* CuPd₃Sr₂ (space group R-3m): r2SCAN meta-GGA formation energy -0.54 eV/atom
* In₃NiCa₂ (space group Pmm2): r2SCAN meta-GGA formation energy -0.39 eV/atom
* Al₄ZnRu₃ (space group P4/mmm): r2SCAN meta-GGA formation energy -0.63 eV/atom
* Cs₆CmS₄ (space group P6₃mc): r2SCAN+rVV10 formation energy -1.44 eV/atom
* PuRbBr₆ (space group C2/m): r2SCAN+rVV10 formation energy -1.45 eV/atom
* Sn₂IF₃ (space group C222₁): r2SCAN meta-GGA formation energy -1.95 eV/atom
* Zn7O2(AsO6)(AsO4) (space group Imma): r2SCAN meta-GGA formation energy -1.57 eV/atom
* KScP2S6 (space group Fdd2): r2SCAN+rVV10 formation energy -1.04 eV/atom